trigonal CaFeTeO6 (space group P312)
functional: r²SCAN
magnetic moment: 0.22 μB per atom

InAlSb2 (space group P-4m2)
functional: HSE
computed least direct gap: 1.27 eV
computed band gap with spin-orbit coupling: 1.03 eV